DFT results

BaW₆O₁₂ in R3̄, #148 by HSE => calculated minimum direct band gap 3.05 eV, bandgap calculated with spin–orbit coupling (SOC) 2.82 eV